DFT results

crystal  symmetry  case  method  remark  result
(010) ordered Zr0.5Ti0.5Si surface  #26  15.5 Å thick  DFT-PBEsol  -  density of states within about 0.2 eV of the Fermi energy 0.637 states/eV per atom
Ge3Si3N8  Imm2  neutral N vacancy (site 1 of 4), 28-atom cell, from the pure elements  vdW-DF-C09  doubtful: it includes the strain energy of another functional's geometry  defect formation energy 4.33 eV
(001) clinopyroxene MgGeO3 surface  #15  10.2 Å thick  PW91  -  ionisation energy 6.17 eV
MgAl intermetallic  #166  (10-10) surface, 6.2 Å thick  DFT (LDA)  doubtful  density of states within about 0.2 eV of the Fermi energy 0.460 states/eV per atom